Simulation summary

Ge<sub>5</sub>Si<sub>9</sub> (R3m); GFN1-xTB (tight binding) (remark: doubtful: the gap is so narrow that the bands may be inverted); direction-averaged hole mass m<sub>h</sub> (harmonic mean): 0.227 mₑ